{"formula": "Te₄Se₅", "sg": "P1", "case": "P1-type order, 22% pairs of dissimilar atoms", "xc": "PET-OMAD-S (machine-learned potential)", "configurational energy relative to the ordered P1 structure containing 89% unlike pairs [meV per atom]": 29.31}